Computed values

Q: What does r2SCAN+rVV10 give for the band of the symmetric Ir-O stretch of O bonded to C and Ir (mixed with the C-C stretch of CH3 bonded to C; one mode per cell) at the reacting site after the step Si-H* + Ir(acac)3 → Si-Ir(acac)2* + Hacac on H/Si(100)-(2×1) at 1 ML coverage (one H on each dimerized Si) (cell area 1.2 nm²) (remark: the product may have lower forms)?
A: The mean bond distance of the stretching bonds is 2.006 angstrom, the Cartesian harmonic force constant k coupling the two atoms along their bond is 11.3 eV/Å² and the share of the assigned vibration in the band is 36 %.

Q: What does PBEsol give for the band of the antisymmetric Si-O stretch of O bonded to C and Si (mixed with the skeletal bend at Si bonded to C and three O; O-C stretch of CH3 bonded to O; one mode per cell) at the reacting site after the step O-H* + Si(nPr)(OMe)3 → O-Si(nPr)(OMe)2* + MeOH on a-SiO2 terminated by OH at an areal density of 4.1 nm⁻² (cell area 1.5 nm²) (remark: one small patch, and a learned potential made the glass; another conformer than in r2SCAN+rVV10; the product may have lower forms)?
A: The mean bond distance of the stretching bonds is 1.652 angstrom.

Q: What does r2SCAN+rVV10 give for the band of the symmetric N-C stretch of CH3 bonded to N (2 modes per cell) at the reacting site after the step N-H* + HfCp(NMe2)3 → N-Hf(C5H5)(NMe2)2* + HNMe2 on β-Si3N4(0001) (NH2: 6.0 nm⁻², NH: 6.0 nm⁻²) (cell area 1.5 nm²) (remark: the product may have lower forms)?
A: The mean bond distance of the stretching bonds is 1.452 angstrom, the Cartesian harmonic force constant k coupling the two atoms along their bond is 19.8 eV/Å² and the share of the assigned vibration in the band is 76 %.

Q: What does rev-vdW-DF2 give for the band of the symmetric Ru-C stretch of C bonded to O and Ru (mixed with the symmetric Ru-C stretch of C bonded to three C and Ru; skeletal bend at C bonded to three C and Ru; one mode per cell) at the reacting site after the step Ru(dmbd)(CO)3 → Ru(dmbd)(CO)2* + CO (dmbd = 2,3-dimethylbutadiene) on hydroxylated α-Al2O3(0001), with 15.3 bridging OH per nm² (1.4 nm² cell) (remark: the product may have lower forms)?
A: The mean bond distance of the stretching bonds is 1.884 angstrom.

Task: estimate the r2SCAN+rVV10 result for the band of the C-H stretch of CH3 bonded to N (the 2nd highest in wavenumber of 6 such; 2 modes per cell) at the reacting site after the step Hf(NMe2)4 → Hf(NMe2)3* + NMe2* on AlN(10-10) (bare) (cell area 0.9 nm²) (remark: the product may have lower forms).
Answer: mean bond distance of the stretching bonds 1.087 angstrom and Cartesian harmonic force constant k coupling the two atoms along their bond 30.9 eV/Å²

Task: estimate the PBEsol result for the band of the W-F stretch of F bonded to W (the highest in wavenumber of 3 such; one mode per cell) at the reacting site before the step O-WF5* + H2O → O-WF4(OH)* + HF (earlier: WF6 binds at O-H and loses F as HF) on amorphous InGaZnO4 with 6.9 OH per nm² (1.2 nm² cell) (remark: one small patch, and a learned potential made the glass).
Answer: mean bond distance of the stretching bonds 1.867 angstrom

Task: estimate the PBEsol result for the band of the symmetric Pt-C stretch of CH3 bonded to Pt (one mode per cell) at the reacting site after the step Pt(MeCp)Me3 → C9H15Pt* + H* (Pt(MeCp)Me3 dissociates at a C-H bond of the ring's methyl) on Ir(111) surface with a (2×2) overlayer of O in fcc hollows at 0.25 ML coverage (cell area 1.0 nm²) (remark: the product may have lower forms).
Answer: mean bond distance of the stretching bonds 2.046 angstrom